DFT results

ReSTe (Cm) by TASK → density of states N(E) averaged over approximately EF ± 0.4 eV 0.257 states/eV per atom
V₂CrMo (P4/mmm) by MACE-MPA-0 (machine-learned potential) → volume per atom 14 Å³/atom
YbPd₂Pt (P4/mmm) by r²SCAN → computed bandgap energy 0.0 eV
Li₂CuSbS₄ (Pc), (001) biaxial strain, ε = +1% by HSE → strong optical absorption onset E_onset at 10 μm⁻¹ 2.453 eV, reflectance at 589 nm 22.48 %, refractive index n (λ = 589 nm) 2.804, k (589 nm) 0.010, refractive index n (λ = 193 nm) 2.543, k (193 nm) 0.662
A15 V₃Sn, -3.6% strain along the [111] axis, no transverse cell relaxation by GGA-PBEsol → density of states N(E) averaged over approximately EF ± 0.2 eV 1.458 states/eV per atom, E(ε) − E(0) 11.31 meV/atom, σ (uniaxial, tension positive) -7.734 GPa
CoNiFe₆ (Cmmm), strained +2.25% in shear between [010] and [100] by HSE → magnetic moment per atom 2.5 μB per atom
Mn₂FeGaN (P4/mmm) by TPSS (remark: doubtful: it includes the strain energy of another functional's geometry) → E_f -0.2 eV per atom
Rb₂MgCdF₆ (Fm-3m), (001) biaxial strain, ε = +2% by GGA-PBEsol → E(ε) − E(0) 4.713 meV/atom, half-trace of the in-plane stress tensor (compression negative) 2.432 GPa
HfNi₄Li (F-43m) by SevenNet-l3i5 (machine-learned potential) (remark: without LO-TO splitting) → ω_max(Γ) 350 cm⁻¹
C12H24N2S2 (P-1) by r2SCAN+D3(BJ) → E_f -0.2 eV per atom
Ti₃Se₅ (C2/c), under uniaxial strain of +1.2% in the [010] direction by r²SCAN → density of states N(E) averaged over approximately EF ± 0.4 eV 0.683 states/eV per atom, E(ε) − E(0) 0.820 meV/atom, σ (uniaxial, tension positive) 1.244 GPa
AgIn₅ (I4/mcm), external pressure of 2 GPa by GGA-PBEsol → volume per atom 23 Å³/atom
V₂CrB₆ (P6/mmm) by GGA-PBEsol → unit-cell edge length a 5.138 angstrom, lattice constant c 2.990 angstrom, density ρ 5.313 g/cm3, mean nearest-neighbour (NN) spacing 1.896 angstrom
MoCo₄Ni₃ (I4/mmm), external pressure of 6 GPa by GGA-PBEsol → volume per atom 11 Å³/atom
PtPdGe2Si2 (R-3m) by HSE (remark: doubtful: it includes the strain energy of another functional's geometry) → E_f -0.3 eV per atom
Ac₂SiI₂ (P-3m1), (0001) biaxial strain, ε = +2% by MACE-MPA-0+D3(BJ) (machine-learned potential) → E(ε) − E(0) 5.354 meV/atom, half-trace of the in-plane stress tensor (compression negative) 1.118 GPa
Ba₂CuPd₃Zn₄ (C222), under uniaxial strain of -1% in the [100] direction by GGA-PBEsol → volume per atom 20 Å³/atom
Hf3Ga3Al2 (Pmmm) by r2SCAN+SOC → E_f -0.5 eV per atom
MnCu₂TeO₆ (R3) by PBEsol+SOC → density of states N(E) averaged over approximately EF ± 0.2 eV 0.542 states/eV per atom, highest spin magnetic moment among all atomic sites 2.995 μ_B, largest orbital moment magnitude on any atom 0.059 μ_B
Ti₂CoSi₂ (P4/mbm) by HSE → compression modulus 188 GPa
Cd₂WNbN₄ (P-6m2), external pressure of 2.5 GPa by r²SCAN → unit-cell edge length a 3.031 angstrom, lattice constant c 11.63 angstrom, density ρ 10.01 g/cm3, mean nearest-neighbour (NN) spacing 2.206 angstrom, distance from niobium to the closest atom in its first coordination shell 2.154 angstrom, maximum first-shell bond length around niobium 2.154 angstrom
K3Ag2AuAs2 (P2/c) by HSE → ΔE relative to the C2/m configuration 0.421 meV/atom
NaHgF₃ (R3c) by B3PW91 → computed smallest valence-to-conduction band gap at the same k-point 3.526 eV
VTaCoSi₂ (I-4m2) by GGA-PBEsol → volume per atom 14 Å³/atom
MnWP2 (P63/mmc) by AM05 (remark: doubtful) → spin polarization ratio near the Fermi energy -13.01 %
BaSrPbF₆ (Imm2), under uniaxial strain of -1% in the [100] direction by HSE → computed bandgap energy 6.4 eV
CBr3F3Ge (C2/m), at 2 GPa by optB88-vdW → hole effective mass mh* harmonically averaged over directions 1.686 m0
MgMn₃Te₄ (P-43m) by PET-OMat-S (machine-learned potential) (remark: not the ground state; without LO-TO splitting) → ω_max(Γ) 235 cm⁻¹
TiGeO4 (I-4m2), on the lattice of TiVO4 by r²SCAN → mean nearest-neighbour (NN) spacing 1.897 angstrom, average distance from the Ge site to its 6 nearest neighbors 1.899 angstrom
CS₂ (P4₂/mnm) by optB86b-vdW → volume per atom 26 Å³/atom
CoPd₂ (Immm), (001) biaxial strain, ε = +2.25% by DFT-LDA → magnetic moment per atom 0.9 μB per atom
WAl5 (R32), +2% biaxial strain in the (10-10) plane by EAM (force field) → volume per atom 17 Å³/atom